RPBE//r²SCAN+rVV10 predicts that the reaction O-Ni(acac)* + H2S → O-Ni(SH)* + Hacac (co-reactant's ligand exchange; following O-H* + Ni(acac)2 → O-Ni(acac)* + Hacac; the grafted Ni is bonded to one O and one OH of the surface) on α-cristobalite SiO2(101) with 4.9 Q3 silanols (single Si-OH) per nm² (1.63 nm² cell) (remark: r2SCAN+rVV10 missed its lab check on barriers) has an activation barrier (from the adsorbed state) of 0.18 eV, a transition-state energy (relative to the separated reactants) of 0.27 eV, a reverse barrier (from the adsorbed products) of 0.15 eV and an overall barrier (largest rise from any state to a later one, desorption included) of 0.27 eV.

rev-vdW-DF2//r²SCAN+rVV10 predicts that the reaction O-H* + Sn(OMe)4 → O-Sn(OMe)3* + MeOH (first ligand exchange) on (0001) surface of α-Al2O3, hydroxylated with 15.3 bridging OH per nm² (1.37 nm² cell) (remark: r2SCAN+rVV10 missed its lab check on barriers) has an activation barrier (from the adsorbed state) of 0.23 eV, a transition-state energy (relative to the separated reactants) of -1.65 eV and a reverse barrier (from the adsorbed products) of 0.21 eV.